crystal & symmetry & method & average distance d$_{avg}$ from Ta to the 5 nearest atoms [Å] \\
\hline
orthorhombic TiTaVNbO$_8$ & #25 & GGA-PBEsol & 1.945 \\